Calculated properties

Within HSE, ZnCdY2As2O2 (space group P-4m2, #115) is found to have a conduction-band effective mass of 0.99 m_e.
Neutral Mg on the Ni site (Mg_Ni) in Ni4MgAs2 (space group P4_2/mnm, #136) (28-atom cell, from the pure elements) was studied in HSE (remark: doubtful: it includes the strain energy of another functional's geometry), where its E_form equals 0.09 eV.
Within r²SCAN, CoPd5 (space group Cmmm) is found to have a polycrystalline longitudinal sound velocity of 4.762 km/s, a vt (polycrystal) of 2.287 km/s and a Debye temperature ΘD from the average sound velocity of 313.9 K.
Within r²SCAN, GaIn6NAs6 (space group Cm, #8) is found to have a lattice parameter a of 7.229 angstrom, a unit-cell parameter b of 4.174 angstrom and a cell length c of 23.99 angstrom.
Within rev-vdW-DF2, AuSr2N (11-20) (space group R-3m, #166) (3.8 Å film) is found to have a surface energy γ of 0.61 J m-2.
Within GGA-PBEsol, Rh4Ta (space group I4/mmm, #139) is found to have a second-order elastic constant C33 of 441.7 GPa, a second-order elastic constant C44 of 169.8 GPa, a VRH Poisson's ratio of 0.292, a polycrystalline longitudinal sound velocity of 5.718 km/s, a vt (polycrystal) of 3.101 km/s and a Debye temperature ΘD from the average sound velocity of 424.8 K.
Within HISS, Pd2Nb3 (101) (space group I4/mmm, #139) (11.0 Å film) is found to have an electronic density of states near the Fermi level (within about 0.2 eV) of 0.650 states/eV per atom.
Within GGA-PBEsol, a neutral P vacancy in La8SbP3Te4 (space group R-3m) (32-atom cell, from the pure elements) is found to have an E_form of 4.12 eV.
Within BEEF-vdW, neutral Rh on the Ti site (Rh_Ti) in Co3Rh3WTi (space group P-4m2, #115) (32-atom cell, from the pure elements) (remark: doubtful: it includes the strain energy of another functional's geometry) is found to have an E_form of 3.01 eV.
Ga2MgO4 (space group R3m, #160) was studied in r²SCAN, where its direction-averaged optical dielectric constant equals 3.557, its n∞ (orientational average) equals 1.886 and its linear birefringence (e-ray index minus o-ray index) equals -0.036. In the lab, Ga2MgO4 (spinel, Fd-3m) shows a refractive index of 1.869 (single crystal, at 800 nm, ellipsometry).
The (100) surface of TaSn2 (space group Fddd) (7.0 Å film) was studied in HSE, where its computed bandgap equals 0.00 eV.
Mg substituting for Bi (8-fold site) in CaRhBi2 (space group P4/nmm) (1 in 16) was studied in HSE, where its electronic density of states near the Fermi level (within about 0.4 eV) equals 0.468 states/eV per atom.
Within BEEF-vdW, NaCl-type DyS (remark: not the ground state) is found to have an electronic density of states near the Fermi level (within about 0.2 eV) of 2.905 states/eV per atom, a Fermi velocity averaged over the Fermi surface of 0.715 10⁵ m/s, a spin polarisation of the electronic states near the Fermi level of -91.61 % and a maximum local spin moment of 4.331 μ_B.
Within HSE, Ge3Si2C (11-20) (space group P3m1, #156) (9.3 Å film) (remark: doubtful: the gap is so narrow that the bands may be crossed or inverted) is found to have a computed direct gap Eg,dir of 0.241 eV.
Within r²SCAN, Pd5Pt3 (space group R-3m, #166) is found to have an electronic density of states near the Fermi level (within about 0.4 eV) of 1.565 states/eV per atom.
ZnPt4Sc5 (101) (space group P4/mmm, #123) (13.0 Å film) was studied in HSE, where its electronic density of states near the Fermi level (within about 0.2 eV) equals 0.438 states/eV per atom.
P substituting for S in PdS (space group P-3m1) (under +2% of biaxial strain in the (0001) plane, 1 in 18) was studied in GGA-PBEsol, where its substitution energy equals -0.43 eV.
Within LDA, the (101) surface of AgAlSe2 (space group P42/m) (17.2 Å film) is found to have an ionization potential of 6.10 eV.
Li replacing Mg (Li_Mg) in MgCa2S3 (space group P-3m1, #164) (1 in 4) was studied in r²SCAN, where its substitution energy equals 2.28 eV.
TiZrSi (100) (space group P4/nmm, #129) (7.5 Å film) was studied in r²SCAN, where its vacuum work function equals 3.77 eV.
Mg2CdZnTe4 (space group R3m) was studied in MACE-MPA-0 (machine-learned potential) (remark: without LO-TO splitting), where its ω_max(Γ) equals 254 cm-1.
VMo7 (space group R-3m) was studied in r²SCAN, where its lattice parameter a equals 8.845 angstrom and its cell length c equals 10.85 angstrom.
Within WC, a neutral N interstitial defect (N_i) in ZnNbTi2 (space group I4/mmm, #139) (36-atom cell) is found to have an electronic density of states near the Fermi level (within about 0.4 eV) of 0.990 states/eV per atom.
The (110) surface of NbW4 (space group C2/m) (4.2 Å film) was studied in SCAN+rVV10, where its electronic density of states near the Fermi level (within about 0.2 eV) equals 0.917 states/eV per atom.
Within PBEsol+SOC, the (001) surface of NpB12 (space group Fm-3m) (3.7 Å film) is found to have a net spin moment of 0.25 μB per atom.
BiCuBaSe3 (010) (space group P2_1/m, #11) (4.2 Å film) was studied in GGA-PBEsol, where its surface energy γ equals 0.42 J m-2.
Neutral Ge on the Ga site (Ge_Ga) in Ga3Pd2Ca3Ge (space group P31m, #157) (27-atom cell, from the pure elements) was studied in rev-vdW-DF2 (remark: doubtful: it includes the strain energy of another functional's geometry), where its E_form equals 0.14 eV.
Zn3Cu2Sc2 (100) (space group C2/m, #12) (8.3 Å film) was studied in GGA-PBEsol, where its surface energy γ equals 1.51 J m-2.
Within TM, a neutral Si vacancy defect (v_Si) (site 2 of 3) in Mg5Sr2Si3 (space group P4mm, #99) (30-atom cell, from the pure elements) (remark: doubtful: it includes the strain energy of another functional's geometry) is found to have an E_form of 1.48 eV.
Within SCAN+rVV10, Tl2W9Si16 (space group P1, #1) (close pair) (remark: doubtful: it includes the strain energy of another functional's geometry) is found to have a defect pairing energy (negative when pairing is favourable) of -0.402 eV.
Zn3LaMg2 (space group P6/mmm, #191) was studied in r2SCAN-L, where its electronic density of states near the Fermi level (within about 0.4 eV) equals 0.445 states/eV per atom.
The (110) surface of MnFe4PtNi4 (space group P4mm) (3.6 Å film) was studied in GGA-PBEsol, where its surface energy γ equals 2.50 J m-2.